| Compound | Method | Remark | Ti–V pair migration energy along [1-10] (Cu sites) [eV] | Ti–V pair migration energy along [11-1] (Cu sites) [eV] | Ti interstitial(cy) migration barrier along [1-10] [eV] | Ti interstitial(cy) migration barrier along [11-1] [eV] |
|---|---|---|---|---|---|---|
| Ti diffusion along the Σ3 (112)[1-10] symmetric tilt grain boundary in fcc Cu | r2SCAN | this method missed its lab check | 0.61 | 1.03 | 0.70 | 0.96 |